DFT results

Compound; Space group; Theory; Result
RaCuCmS3; Cmcm; r²SCAN+rVV10; "m_e* along a 0.39 mₑ; effective electron mass in the b direction 0.72 mₑ; effective electron mass in the c direction 0.92 mₑ"
monoclinic Rb2LaScSe4; P2/m; r²SCAN+rVV10 shifted to the HSE06 gap; "n(589 nm, E ⊥ ab) 2.36; b-axis refractive index at 589 nm 2.56; refractive index n along [100] at λ = 589 nm 2.58"